Simulation summary

- Pb$_2$MgSn$_2$S$_5$ [R$\bar{3}$m, No. 166], lattice fixed to that of Pb$_2$CdSn$_2$S$_5$: HSE06 theoretical energy band gap 0.50 eV